Computed values

monoclinic Al6P5As in C2 was studied in rVV10 (remark: doubtful: it includes the strain energy of another functional's geometry), where its formation enthalpy equals -0.64 eV atom⁻¹.